Simulation summary

r2SCAN+rVV10 gives LuZn2AuTe4 (R3m) a calculated density of 7.28 g cm⁻³, a formation energy with respect to competing phases of 72 meV atom⁻¹ and a cohesive energy E_c of 3.41 eV atom⁻¹. r²SCAN gives triclinic HgHf2Zr3Ta2O16 (P1) a calculated density of 8.96 g cm⁻³, a formation energy with respect to competing phases of 66 meV atom⁻¹ and a cohesive energy E_c of 7.05 eV atom⁻¹. r²SCAN gives Ti6Fe7 (I4/mmm) a calculated density of 6.79 g cm⁻³, a cohesive energy E_c of 4.88 eV atom⁻¹ and an electronic density of states at the Fermi level N(E_F) of 0.279 per eV per atom. r²SCAN gives CaBeSiO4 (Cc) a calculated density of 3.05 g cm⁻³, a formation energy with respect to competing phases of 19 meV atom⁻¹ and a cohesive energy E_c of 6.31 eV atom⁻¹. r²SCAN predicts that rhombohedral ScAlO3 (R3m) has a calculated density of 3.84 g cm⁻³, a formation energy with respect to competing phases of 49 meV atom⁻¹ and a cohesive energy E_c of 6.76 eV atom⁻¹. In experiments on ScAlO3 (perovskite, Pnma), the density is 4.28 g/cm³. r2SCAN+rVV10 gives cubic (SF3)(BF4) (P213) (nonmagnetic calculation) a calculated density of 1.73 g cm⁻³ and a cohesive energy E_c of 4.09 eV atom⁻¹. r²SCAN gives PaAuGe (Pnma) a calculated density of 13.26 g cm⁻³, a cohesive energy E_c of 5.01 eV atom⁻¹ and an electronic density of states at the Fermi level N(E_F) of 0.882 per eV per atom. r²SCAN predicts that hexagonal NbMoC2 (P63/mmc) has a calculated density of 8.23 g cm⁻³, a formation energy with respect to competing phases of 113 meV atom⁻¹, a cohesive energy E_c of 7.11 eV atom⁻¹ and an electronic density of states at the Fermi level N(E_F) of 0.54 per eV per atom. r²SCAN predicts that rhombohedral AuInO2 (R-3m) has a calculated density of 9.67 g cm⁻³ and a cohesive energy E_c of 4.02 eV atom⁻¹. r2SCAN+U predicts that orthorhombic AgPdCrO4 (Pnma) has a calculated density of 7.26 g cm⁻³. r²SCAN predicts that trigonal NH4Ga4F12 (P3m1) has a calculated density of 3.71 g cm⁻³, a formation energy with respect to competing phases of 75 meV atom⁻¹, a cohesive energy E_c of 3.95 eV atom⁻¹ and an electronic density of states at the Fermi level N(E_F) of 0.05 per eV per atom. r²SCAN predicts that LiScIrAs (F-43m) has a calculated density of 8.89 g cm⁻³, a formation energy with respect to competing phases of 199 meV atom⁻¹, a cohesive energy E_c of 4.73 eV atom⁻¹ and an electronic density of states at the Fermi level N(E_F) of 0.01 per eV per atom.